Calculated properties

Formula & Space group & System & Method & Remark & Highest-frequency Γ mode without LO–TO splitting [cm-1] \\
\hline
NaSrSbCl6 & P312 & - & BLYP & without LO-TO splitting & 226 \\
BaSi4O9 & C2 & - & HISS & without LO-TO splitting & 1065 \\
NaInSe2 & R-3m & lattice fixed to that of NaInS2 & DFT (PBEsol) & without LO-TO splitting & 231 \\
CaRh2O6 & P-31m & - & SevenNet-0 (machine-learned potential) & without LO-TO splitting & 538 \\
Co4RhNi & P-6m2 & - & DFT (LDA) & without LO-TO splitting & 324 \\
NiCoSe3 & Cmc21 & - & PET-OMat-S (machine-learned potential) & without LO-TO splitting & 260 \\
Fe3CoSi4 & R3 & - & MACE-MPA-0 (machine-learned potential) & without LO-TO splitting & 394 \\
Pt5Ag & P-62m & - & EAM (force field) & without LO-TO splitting & 180 \\